Calculated properties

Mn4Ir2Co4CuAuAl4 in I-42m / PET-OMat-S (machine-learned potential) / speed of sound (shear waves, polycrystal): 2.704 km/s / Debye temperature ΘD from the average sound velocity: 383.5 K